crystal	symmetry	case	functional	remark	result
vapor-phase ligand metathesis of In(CH3)3 with SiF4 giving In(CH3)2F and SiF3CH3	-	-	transition-state theory with Eckart tunneling on r²SCAN-D4//ωB97X-D3(BJ)	not checked against measurements	log₁₀[k∞(100 °C)/(cm³ molec⁻¹ s⁻¹)] -22.4; log₁₀[k∞(200 °C)/(cm³ molec⁻¹ s⁻¹)] -20.8; log₁₀[k∞(300 °C)/(cm³ molec⁻¹ s⁻¹)] -19.7; log₁₀[k∞(400 °C)/(cm³ molec⁻¹ s⁻¹)] -18.9
orthorhombic palladium silicide PdSi	Pnma	unsupported (010) film with a thickness of 0.17 nm, made, 1 monolayer, 300 K, transport along [001]	r²SCAN	not checked against measurements; as cut, the layer is separate chains rather than a bonded sheet; partly reconstructed from the ideal cut	width-normalised ballistic conductance for a chemical potential shift of -0.2 eV 2.51 G₀/nm; width-normalised ballistic conductance for a chemical potential shift of -0.1 eV 2.25 G₀/nm; width-normalised ballistic conductance for a chemical potential shift of +0.1 eV 1.05 G₀/nm; width-normalised ballistic conductance for a chemical potential shift of +0.2 eV 0.831 G₀/nm